Simulation summary

NiIn2 intermetallic (space group I4/mcm), in the IrIn2 lattice by r²SCAN → lowest zone-center optical phonon frequency (negative if imaginary) 14.87 cm-1
MgCd2Sn (space group P4/mmm) by HSE → lowest zone-center optical phonon frequency (negative if imaginary) 59.17 cm-1
δ-Sb2Te, biaxially strained by +0.75% in the (10-10) plane by r2SCAN+D3(BJ) → lowest zone-center optical phonon frequency (negative if imaginary) 22.86 cm-1
A15 vanadium-gallium, shear strain of +3.6% between the [110] and [001] directions by GGA-PBEsol → lowest zone-center optical phonon frequency (negative if imaginary) 76.57 cm-1
TaNbMn intermetallic (space group Imma) by r²SCAN → lowest zone-center optical phonon frequency (negative if imaginary) 87.73 cm-1
ordered Cd0.875Zn0.125Te (space group P3m1) by Stillinger-Weber (force field) → lowest zone-center optical phonon frequency (negative if imaginary) 18.51 cm-1
ZrHfSe2Te2 (space group P2/m), in the ZrTiSe2Te2 lattice by rVV10 → lowest zone-center optical phonon frequency (negative if imaginary) 50.15 cm-1
rhodium germanide Rh3Ge2 (space group P-3m1) by GGA-PBEsol → lowest zone-center optical phonon frequency (negative if imaginary) 132.0 cm-1, ρab (phonon-limited, 300 K) 6.084 μΩ-cm, c-axis ρe-ph at 300 K 7.262 μΩ-cm, λep 0.135, electronic MFP λe (T = 300 K) 23.40 nm
In3Ga2P4As (space group Imm2), biaxially strained by -0.5% in the (001) plane by HSE → lowest zone-center optical phonon frequency (negative if imaginary) 54.19 cm-1
Cd2Ag3 intermetallic (space group Immm) by r²SCAN → lowest zone-center optical phonon frequency (negative if imaginary) 54.39 cm-1
ScPd2Ag intermetallic (space group P4/mmm) by PET-OMat-S (machine-learned potential) → lowest zone-center optical phonon frequency (negative if imaginary) 118.2 cm-1
Ir4P4TeSe3 (space group R3), on the lattice of Ir4As4TeSe3 by HSE → lowest zone-center optical phonon frequency (negative if imaginary) 115.9 cm-1
TiMo7 intermetallic (space group P4/mmm), biaxially strained by -3% in the (001) plane by HSE → lowest zone-center optical phonon frequency (negative if imaginary) 159.6 cm-1
VO (space group R-3m) by HSE → lowest zone-center optical phonon frequency (negative if imaginary) 348.2 cm-1
copper gallium bismuth selenide CuGa3Bi2Se2 (space group P-4m2) by HSE → lowest zone-center optical phonon frequency (negative if imaginary) 31.92 cm-1
SrNbP2O8 (space group C2/m) by PET-OMat-S (machine-learned potential) → lowest zone-center optical phonon frequency (negative if imaginary) 13.89 cm-1
ordered In0.5Ga0.5Se (space group P3m1), under an applied pressure of 2 GPa by r2SCAN+D3(BJ) → lowest zone-center optical phonon frequency (negative if imaginary) 25.41 cm-1
bismuth aluminum gallium oxide Bi4Al3GaO12 (space group P-1) by HSE → lowest zone-center optical phonon frequency (negative if imaginary) -65.89 cm-1
MgSc2Pd3 intermetallic (space group P4/mmm), under an applied pressure of 5 GPa by GGA-PBEsol → lowest zone-center optical phonon frequency (negative if imaginary) 91.14 cm-1
vanadium molybdenum silicide VMoSi2 (space group Pmm2) by GGA-PBEsol → lowest zone-center optical phonon frequency (negative if imaginary) 165.3 cm-1, λep 0.429, electronic MFP λe (T = 300 K) 5.024 nm
tin molybdenum germanide SnMoGe2 (space group Pmc21) by GGA-PBEsol → lowest zone-center optical phonon frequency (negative if imaginary) -31.42 cm-1
lanthanum bismuth aluminum oxide LaBiAl2O6 (space group Imm2), +3% axial strain in the [100] direction by SevenNet-0 (machine-learned potential) → lowest zone-center optical phonon frequency (negative if imaginary) -37.13 cm-1
Cu2ZnCdV2O8 (space group C2/m) by r2SCAN+D3(BJ)-ATM → lowest zone-center optical phonon frequency (negative if imaginary) 46.47 cm-1
zinc yttrium scandium carbide ZnY2ScC (space group P4/mmm) by GGA-PBEsol → lowest zone-center optical phonon frequency (negative if imaginary) 80.16 cm-1